Task: estimate the HSE06 on r2SCAN geometries result for an O atom (bonded to 1 In, 1 Ga and 2 Zn; 3.65 Å from the defect) at interstitial H (charge +1; as a hydroxyl; nearest metals Zn at 2.5 Å, Zn at 2.5 Å, Zn at 2.5 Å, In at 2.6 Å and Zn at 3.1 Å) in amorphous mixed oxide of indium, gallium and zinc in the atomic proportions 1:3:6 (remark: such values missed their lab check; a learned potential made the glass; the sign means little, as η is near 1).
Answer: ¹⁷O quadrupolar coupling constant C_Q -2.03 MHz

Q: What does r2SCAN with semicore states give for an O atom (bonded to 3 In and 1 Zn at 2.05 to 2.33 Å) in a-InGaZnO₄ at a low density of 5.24 g/cm³ (quenched, defect-free, sample ID 6) (remark: such values missed their lab check; a learned potential made the glass; the sign means little, as η is near 1)?
A: The ¹⁷O quadrupolar coupling constant C_Q is 2.49 MHz.

Q: What does r2SCAN with semicore states give for an O atom (bonded to 1 In and 3 Zn at 1.92 to 2.18 Å) in amorphous In-Zn oxide (In:Zn = 1:2) (defect-free, quenched sample 1) (remark: such values missed their lab check; a learned potential made the glass)?
A: The ¹⁷O quadrupolar coupling constant C_Q is -2.66 MHz.

Q: What does r2SCAN give for an O atom (bonded to 2 In and 1 Zn at 1.92 to 2.11 Å) in amorphous mixed oxide of indium, gallium and zinc in the atomic proportions 3:1:2 (quenched, defect-free, sample ID 6) (remark: such values missed their lab check; a learned potential made the glass)?
A: The ¹⁷O quadrupolar coupling constant C_Q is 5.27 MHz and the asymmetry parameter of the nuclear quadrupole interaction is 0.65.

Q: What does r2SCAN give for an O atom (of a hydroxyl; neighbours In at 2.11 Å (which has 5 O), In at 2.15 Å (5 O); H at 0.990 Å; 0.99 Å from the defect) at interstitial H (charge +1; as a hydroxyl; nearest metals In at 2.6 Å, In at 2.6 Å, In at 2.7 Å, In at 3.2 Å and In at 3.5 Å) in amorphous mixed oxide of indium, gallium and zinc in the atomic proportions 4:1:1 (remark: such values missed their lab check; a learned potential made the glass; the structure isn't a minimum in HSE06)?
A: The ¹⁷O quadrupolar coupling constant C_Q is -4.96 MHz and the asymmetry parameter of the nuclear quadrupole interaction is 0.79.

Task: estimate the r2SCAN result for an O atom (bonded to 3 In and 1 Zn; 2.43 Å from the defect) at an O vacancy holding two H (charge +2; as one H on metal and a hydroxyl; the missing O was bonded to 4 In; nearest metals In at 2.0 Å, In at 2.1 Å, In at 2.4 Å, In at 2.6 Å and In at 3.5 Å) in amorphous In-Zn-O with In:Zn = 1:1 (remark: such values missed their lab check; a learned potential made the glass).
Answer: ¹⁷O quadrupolar coupling constant C_Q 1.62 MHz and asymmetry parameter of the nuclear quadrupole interaction 0.69

Q: What does HSE06 on r2SCAN geometries give for an O atom (bonded to 1 In and 3 Zn; 3.27 Å from the defect) at interstitial H (charge -1; as a hydroxyl; nearest metals Zn at 2.4 Å, Zn at 2.6 Å, Zn at 2.6 Å, Ga at 2.7 Å and In at 2.7 Å) in amorphous mixed oxide of indium, gallium and zinc in the atomic proportions 1:1:4 (remark: such values missed their lab check; a learned potential made the glass; the structure isn't a minimum in HSE06; it may ionize in a larger cell; metals trap two of the electrons, and in HSE06 such forms are almost never as stable as charge +1)?
A: The ¹⁷O quadrupolar coupling constant C_Q is 3.27 MHz.

Q: What does LAK on r2SCAN geometries give for an O atom (bonded to 2 In, 1 Ga and 1 Zn; 3.50 Å from the defect) at an O vacancy holding two H (charge +2; as one H on metal and a hydroxyl; the missing O was bonded to 1 In, 1 Ga and 1 Zn; nearest metals Ga at 1.8 Å, Zn at 2.1 Å, In at 2.1 Å, Ga at 3.0 Å and Zn at 3.6 Å) in amorphous mixed oxide of indium, gallium and zinc in the atomic proportions 2:1:1 (remark: such values missed their lab check; a learned potential made the glass; includes a lasting rearrangement of the glass)?
A: The ¹⁷O quadrupolar coupling constant C_Q is 2.49 MHz.

Q: What does LAK on r2SCAN geometries give for an O atom (bonded to 1 In and 2 Ga; 3.52 Å from the defect) at interstitial H (charge +1; as a hydroxyl; nearest metals In at 2.6 Å, Ga at 2.8 Å, In at 2.8 Å, Ga at 3.0 Å and Ga at 3.0 Å) in amorphous In-Ga-O with In:Ga = 1:1 (remark: such values missed their lab check; a learned potential made the glass)?
A: The ¹⁷O quadrupolar coupling constant C_Q is 4.64 MHz.

Q: What does LAK on r2SCAN geometries give for an O atom (bonded to 4 Zn; 3.76 Å from the defect) at an O vacancy holding one H (charge +1; as H on metal; the missing O was bonded to 1 In, 1 Ga and 2 Zn; nearest metals Zn at 1.9 Å, In at 2.0 Å, Ga at 2.9 Å, Zn at 3.5 Å and Zn at 3.6 Å) in amorphous mixed oxide of indium, gallium and zinc in the atomic proportions 5:1:6 (remark: such values missed their lab check; a learned potential made the glass; includes a lasting rearrangement of the glass)?
A: The ¹⁷O quadrupolar coupling constant C_Q is -1.87 MHz.

Q: What does HSE06 on r2SCAN geometries give for an O atom (bonded to 2 In and 1 Ga; 3.84 Å from the defect) at interstitial H (charge -1; as a hydroxyl; nearest metals Ga at 2.4 Å, Ga at 2.5 Å, In at 2.6 Å, Zn at 3.0 Å and In at 3.1 Å) in amorphous mixed oxide of indium, gallium and zinc in the atomic proportions 5:1:3 (remark: such values missed their lab check; a learned potential made the glass; it may ionize in a larger cell; metals trap two of the electrons, and in HSE06 such forms are almost never as stable as charge +1; includes a lasting rearrangement of the glass)?
A: The ¹⁷O quadrupolar coupling constant C_Q is 5.54 MHz.

Q: What does r2SCAN give for an O atom (bonded to 2 In, 1 Ga and 1 Zn; 2.50 Å from the defect) at an O vacancy holding one H (charge -1; as H on metal; the missing O was bonded to 2 In and 2 Zn; nearest metals Zn at 2.0 Å, In at 2.3 Å, In at 2.4 Å, Ga at 2.5 Å and Zn at 2.6 Å) in amorphous mixed oxide of indium, gallium and zinc in the atomic proportions 3:1:1 (remark: such values missed their lab check; a learned potential made the glass; it may ionize in a larger cell; metals trap two of the electrons, and in HSE06 such forms are almost never as stable as charge +1; the sign means little, as η is near 1)?
A: The ¹⁷O quadrupolar coupling constant C_Q is -3.68 MHz and the asymmetry parameter of the nuclear quadrupole interaction is 0.93.